Computed values

r2SCAN ΔSCF on r2SCAN+rVV10 geometries predicts that a surface Hf atom (bonded to 3 O and 3 F, and to S of the adsorbate; 2.7 Å below the adsorbate-free surface's top heavy atom) beside intact adsorbed H2S on a-HfO<sub>2</sub> with F coverage of 6.7 nm⁻² (adsorbed at an areal density of 0.84/nm²) (remark: its lab check passed, but had no case like this; one small patch, and a learned potential made the glass; the surface is metastable, as it has a lower form; its calibration, in a metal, may not carry over; less sure for a transition metal in a compound) has a core-level Hf 4f7/2 binding energy (from the vacuum level of the adsorbate-free surface, calibrated to one measured line) of 22.57 eV.